Computed values

According to r²SCAN+rVV10, Cs2 Hg3 S8 Sn2 (P-1) has an energy spacing of the two uppermost valence bands of 0.03 eV.
According to r²SCAN, YPtSn (Pnma) has an Y 4d orbital occupancy per atom of 2.0, an occupied Y 4d band centre relative to E_F of -2.59 eV, a Pt 5d orbital occupancy per atom of 9.0, an occupied Pt 5d band centre relative to E_F of -3.60 eV, a Sn 5s orbital occupancy per atom of 1.3 and an occupied Sn 5s band centre relative to E_F of -8.06 eV.
At the r²SCAN level, SrMoN3 (P1) shows a density-of-states mass of conduction electrons of 2.1 m_0, a conduction band effective density of states N_c at room temperature of 7.7e+19 per cm³, an energy difference between the first and second conduction bands of 1.15 eV, a m_h* of 1.9 m_0, a hole density-of-states effective mass of 6.4 m_0 and a valence-band effective DOS at room temperature of 4.1e+20 per cm³.
According to r²SCAN+rVV10, CsInSb (C2/m) has an average electron effective mass of 0.20 m_0.
According to r²SCAN, B6 Co2 Ni1 Y2 (Cmmm) has an interband contribution to ε_2 at 3 eV of 11 and an interband contribution to ε_2 at 5 eV of 6.2.
According to r²SCAN, Ag3 Pt1 Ti8 (P4/mmm) has a Fermi-level DOS including spin-orbit effects of 0.52 per eV per atom.
At the r²SCAN level, Au1 Cu1 Pt2 (C2/m) shows a shear modulus G of 57.2 GPa, a Young's modulus of 158 GPa, a negative ratio of transverse to axial strain of 0.38, a crystallographic density D_x of 18 g/cm³, a bulk modulus (K) of 213 GPa and a universal anisotropy index A^U of 1.8.
According to r²SCAN+rVV10, Br4 H2 Nd1 Tm1 (P-6m2) has a NN Nd–H separation of 2.23 Å, a NN Tm–H separation of 2.23 Å, a NN Tm–Br separation of 2.90 Å and a NN Nd–Br separation of 2.99 Å.
At the r²SCAN level, V2Rh5Ge (Pbam) shows a net magnetization of 0.0 μB per atom.
At the HSE06 level, Am1 Fe1 K1 La1 O6 (F-43m) shows a largest absolute integrated magnetization in any Am atomic sphere of 4.14 μ_B and a largest absolute integrated magnetization in any Fe atomic sphere of 3.91 μ_B.
At the r²SCAN level, Eu1 Ge2 Zn2 (P4/nmm) shows a Eu 5d orbital occupancy per atom of 1.9, an occupied Eu 5d band centre relative to E_F of -3.83 eV, a Eu 4f orbital occupancy per atom of 6.9, an occupied Eu 4f band centre relative to E_F of -0.41 eV, a Zn 3d orbital occupancy per atom of 9.9 and an occupied Zn 3d band centre relative to E_F of -7.94 eV.
At the r²SCAN level, Ca4RhCu3 (Pmm2) shows a cell volume per atom of 23 Å3/atom.
At the r²SCAN+rVV10 level, SbF3 (C2/m) shows a hole effective mass along c of 1.9 m_0, a b-axis hole mass m_h,b of 3.8 m_0 and a m_h* (∥ a) of 28 m_0.
At the r²SCAN level, Ca2 Pt1 Zn2 (C2/m) shows a second-order elastic constant C11 of 69.5 GPa, a second-order elastic constant C12 of 39.2 GPa, a second-order elastic constant C13 of 25.5 GPa, a second-order elastic constant C22 of 75.3 GPa, a second-order elastic constant C23 of 47.2 GPa and a second-order elastic constant C33 of 77.7 GPa.
At the r²SCAN level, Ag1 Cs1 F6 Te1 (P1) shows a Cs 5p orbital occupancy per atom of 6.0, a normalized first moment of the occupied Cs 5p projected density of states about the VBM of -5.93 eV, an Ag 4d orbital occupancy per atom of 9.9, a normalized first moment of the occupied Ag 4d projected density of states about the VBM of -1.09 eV, a Te 5s orbital occupancy per atom of 1.6 and a normalized first moment of the occupied Te 5s projected density of states about the VBM of -8.68 eV.
At the r²SCAN level, Hf2 Ru1 Si2 (C2/m) shows a Hf 5d orbital occupancy per atom of 3.1, an occupied Hf 5d band centre relative to E_F of -2.56 eV, a Ru 4d orbital occupancy per atom of 7.5, an occupied Ru 4d band centre relative to E_F of -3.06 eV, a Si 3p orbital occupancy per atom of 2.9 and an occupied Si 3p band centre relative to E_F of -3.88 eV.
At the r²SCAN+rVV10 level, terlinguaite (Hg2OCl) (remark: elastically unstable) shows a second-order elastic constant C11 of 50.4 GPa, a second-order elastic constant C12 of 24.1 GPa, a second-order elastic constant C13 of 15.8 GPa, a second-order elastic constant C22 of 17.9 GPa, a second-order elastic constant C23 of 15.4 GPa and a second-order elastic constant C33 of 49.7 GPa.
According to r²SCAN, Ga1 Sc3 Zn1 (Cmcm) has a d ln μ/d ln V of the magnetic moment μ of -0.28 and a bulk modulus (K) of 76.2 GPa.
According to r²SCAN+rVV10, Ag1 Cl6 Ra2 (P21/c) has a net magnetization of 0.1 μB per atom.
According to r²SCAN, Ce3 Sn5 (Cmcm) has a net magnetization of 0.4 μB per atom.
According to r²SCAN+rVV10, Cl8 K1 Rb4 Tl3 (R-3m) has a V_zz(K) of 0.27 ×10²¹ V/m², a K quadrupolar asymmetry parameter η_Q of 0.00, a magnitude of e²qQ/h at the K site of 0.390 MHz, a highest K NQR frequency of 0.195 MHz, a V_zz(Tl) of 1.05 ×10²¹ V/m² and a Tl quadrupolar asymmetry parameter η_Q of 0.88.
At the r²SCAN level, Sr4MgFe2O6S2 (P-4m2) shows a second-order elastic constant C11 of 166 GPa, a second-order elastic constant C12 of 74.9 GPa, a second-order elastic constant C13 of 52.5 GPa, a second-order elastic constant C33 of 132 GPa, a second-order elastic constant C44 of 51.3 GPa and a second-order elastic constant C66 of 68.6 GPa.
At the r²SCAN level, Ir1 Pt5 V2 (Amm2) shows a Fermi-level density of states of 0.98 per eV per atom.
At the r²SCAN level, PtAgAuZn (P4mm) shows an avg. Bader charge (Pt) of -0.53 e, an avg. Bader charge (Ag) of 0.22 e, an avg. Bader charge (Au) of -0.35 e and an avg. Bader charge (Zn) of 0.66 e.